Calculated properties

At the r²SCAN shifted to the HSE06 gap level, Rb3LaAs2O6 (P-3m1) shows a refractive index for 589 nm light polarised normal to the c axis of 1.85 and a refractive index along the c axis at 589 nm of 1.77.